| compound | symmetry | functional | result |
|---|---|---|---|
| SnBiAsTe | P3̄m1 | vdW-DF3-opt2 | E_form -0.11 eV/atom |
| BaIrGe₃ | I4mm | DFT (r2SCAN) | magnetic moment 0.00 μB/atom |